Simulation summary

r²SCAN gives NdBN3H3 (P63/m) (remark: 4f levels left out) a theoretical VBM–CBM gap of 2.9 eV. GGA-PBEsol predicts that Rb3La4BiTiTa4O21 (P21/m) has a theoretical VBM–CBM gap of 2.9 eV. HSEsol predicts that Al16InAg15Te8S24 (P1) has a theoretical VBM–CBM gap of 1.8 eV. r2SCAN+rVV10 predicts that Al2MgGeAs4 (Pmn2_1) has a theoretical VBM–CBM gap of 1.3 eV. HSE gives WMg3N4 (Pmn2_1) a theoretical VBM–CBM gap of 4.5 eV. HSE predicts that Ta2HfMgO8 (C2/c) has a theoretical VBM–CBM gap of 5.9 eV. HSE predicts that AlMgYSiO6 (Ibca) has a theoretical VBM–CBM gap of 6.5 eV. r2SCAN+rVV10 gives As4SeS2 (Pnma) a theoretical VBM–CBM gap of 2.0 eV.